Simulation summary

Within r2SCAN+rVV10 with HSE06 band edges, F-43m InSb(110) on top of P213 OsSi(110) is found to have a VBO (InSb relative to OsSi) of -0.600 eV and a CBO (InSb relative to OsSi) of -1.31 eV.